We ran r²SCAN+rVV10 on the (10-12) surface of CaY2Te3 (space group P-3m1) and found that its work function Φ is 2.80 eV.

When the TmAuGa2 (041) surface (space group Cmcm) is calculated with r²SCAN, the work function Φ is 3.97 eV.